Crystal, Symmetry, Functional, Hole deformation potential [eV]
YMoB4, No. 55, "strained cells' levels (r2SCAN, without spin-orbit coupling)", 2.7